First-principles data

alpha-quartz SiO2 (P3221), P on Si's site next to Sn on Si's site, charge 0, spin 1/2, about C1 symmetry, nucleus: P with 4 O at 1.49 to 1.55 Å, part of the defect, 3.19 Å from the atom with the most spin by HSE (remark: the isotropic part lacks core polarization) -> ³¹P HFC Axx (principal value of smallest magnitude) -3.17 MHz, ³¹P A-tensor principal component of second-largest magnitude -4.28 MHz, ³¹P A-tensor principal component of greatest magnitude 5.70 MHz
gallium phosphide (GaP), V_P-N_P, charge 0, spin 1/2, about C1 symmetry, nucleus: P with 4 Ga at 2.35 to 2.38 Å, 6.16 Å from the atom with the most spin by HSE (remark: this charge is never the stable one; the isotropic part lacks core polarization) -> ³¹P HFC Axx (principal value of smallest magnitude) 54.9 MHz, ³¹P A-tensor principal component of second-largest magnitude 56.2 MHz, ³¹P A-tensor principal component of greatest magnitude 77.7 MHz